Formula  Space group  Functional  Electron-phonon coupling λ, with spin-orbit coupling
C11b Si$_{2}$W  -  linear response in PBEsol, with spin-orbit coupling  0.080
Ir3Cu  Pm-3m  linear response in PBEsol, with spin-orbit coupling  1.12
SeTa$_{2}$  P4/nmm, tetragonal  linear response in PBEsol, with spin-orbit coupling  0.72